DFT results

## ZrCa2O4 [Pbam, #55], Li on the Ca site
HSE06 results
remark: further charges may be stable
transition level ε(+1/0) measured from the VBM: 0.47 eV
transition level ε(+1/0) measured down from the CBM: 4.99 eV
transition level ε(0/-1) measured from the VBM: 0.61 eV
transition level ε(0/-1) measured down from the CBM: 4.85 eV

## AgPO3 [P21/c, #14], Cl on the O site, 4e Wyckoff site, (x, y, z) = (0.12, 0.49, 0.67)
r2SCAN with HSE06 band edges results
transition level ε(+1/-1) measured from the VBM: 2.24 eV
transition level ε(+1/-1) measured down from the CBM: 1.58 eV

## kesterite-type ZnCu2GeTe4, N on the Te site
HSE06 results
transition level ε(0/-1) measured from the VBM: 0.02 eV
transition level ε(0/-1) measured down from the CBM: 0.53 eV

## Cs2Te3 [Cmc21, #36], Br on the Te site, 8b site (0.25, 0.33, 0.85)
HSE06 results
transition level ε(+1/0) measured from the VBM: 0.67 eV
transition level ε(+1/0) measured down from the CBM: 0.50 eV
transition level ε(0/-1) measured from the VBM: 0.95 eV
transition level ε(0/-1) measured down from the CBM: 0.22 eV

## beta-SiC, pair made of N on the C site and a C-site vacancy
HSE06 results
transition level ε(0/-1) measured from the VBM: 2.16 eV
transition level ε(0/-1) measured down from the CBM: 0.07 eV

## ordered In0.75Ga0.25N [Cm, #8], In-site vacancy, Wyck. 2a, frac. coords. 0 0 0
r2SCAN with HSE06 band edges results
remark: further charges may be stable
transition level ε(+3/+2) measured from the VBM: 0.70 eV
transition level ε(+3/+2) measured down from the CBM: 0.31 eV
transition level ε(+2/+1) measured from the VBM: 0.89 eV
transition level ε(+2/+1) measured down from the CBM: 0.12 eV
transition level ε(+1/0) measured from the VBM: 1.00 eV
transition level ε(+1/0) measured down from the CBM: 0.01 eV

## HfSiO4 [I41/amd, #141], oxygen–silicon divacancy
r2SCAN results
remark: the host may rearrange around v_O–v_Si(+1); v_O–v_Si can rearrange into a lower defect
transition level ε(+1/-2) measured from the VBM: 1.62 eV

## ZnTe [P63mc, #186], H at an interstitial site
r2SCAN+rVV10 with HSE06 band edges results
transition level ε(+1/-1) measured from the VBM: 0.96 eV
transition level ε(+1/-1) measured down from the CBM: 1.36 eV

## La3Ba4F17 [P1, #1], La interstitial
r2SCAN with HSE06 band edges results
transition level ε(+3/+2) measured from the VBM: 6.01 eV
transition level ε(+3/+2) measured down from the CBM: 2.26 eV

## spinel ZnY2Se4, Se-site vacancy
DD-RSH-CAM results
remark: further charges may be stable
transition level ε(+2/+1) measured from the VBM: 1.37 eV
transition level ε(+2/+1) measured down from the CBM: 0.06 eV
transition level ε(+1/0) measured from the VBM: 1.42 eV
transition level ε(+1/0) measured down from the CBM: 0.01 eV

## Al2Si2O7 [C2/m, #12], O-site vacancy, crystallographic site 2c, frac. coords. [0, 0, 0.5]
DD-RSH-CAM results
remark: further charges may be stable; The perfect crystal gains by a distortion that a defect or a carrier set off in another calculation, so it is probably unstable at 0 K, and these numbers are for the undistorted form
transition level ε(+2/0) measured from the VBM: 5.62 eV
transition level ε(+2/0) measured down from the CBM: 3.90 eV

## Bi2Ba4O [I4mm, #107], Bi-on-O antisite defect
HSE06 results
remark: further charges may be stable
transition level ε(+3/+1) measured from the VBM: 0.33 eV
transition level ε(+3/+1) measured down from the CBM: 0.74 eV
transition level ε(+1/0) measured from the VBM: 0.54 eV
transition level ε(+1/0) measured down from the CBM: 0.53 eV